Simulation summary

* ordered TiSi₀.₅Ge₀.₅ (space group P2/m), (110) slab, 6.8 Å film: PET-MAD-S 1.6 (machine-learned potential) surface energy 1.38 J/m2